At the r²SCAN+rVV10 level, PtBaSb (I4_1md) shows a colour CIELAB (L*) of 70, a colour CIELAB (a*) of -1, a colour CIELAB (b*) of 11 and a colour CIELAB (C*) of 11. According to r²SCAN, TaNbMn2 (Fm-3m) has a colour CIELAB (L*) of 83, a colour CIELAB (a*) of -1, a colour CIELAB (b*) of 0.00 and a colour CIELAB (C*) of 1. According to r²SCAN, Au2Ag3Cu2 (Cmmm) has a colour CIELAB (L*) of 87, a colour CIELAB (a*) of 4, a colour CIELAB (b*) of 8 and a colour CIELAB (C*) of 9. At the r²SCAN level, Zr6P2N (C2/m) shows a colour CIELAB (L*) of 77, a colour CIELAB (a*) of 0.00, a colour CIELAB (b*) of 1 and a colour CIELAB (C*) of 2. According to r²SCAN, Hg3RbF9 (P6/mmm) has a colour CIELAB (L*) of 53, a colour CIELAB (a*) of 7, a colour CIELAB (b*) of 34 and a colour CIELAB (C*) of 35. According to r²SCAN, Rh7Yb4As6 (Im-3m) has a colour CIELAB (L*) of 76, a colour CIELAB (a*) of -1, a colour CIELAB (b*) of 0.00 and a colour CIELAB (C*) of 1. According to r²SCAN, CdPd4Ac (F-43m) has a colour CIELAB (L*) of 81, a colour CIELAB (a*) of 0.00, a colour CIELAB (b*) of 1 and a colour CIELAB (C*) of 1. At the r²SCAN level, In6Ag4Ca (I-42m) shows a colour CIELAB (L*) of 88, a colour CIELAB (a*) of 0.00, a colour CIELAB (b*) of 1 and a colour CIELAB (C*) of 1.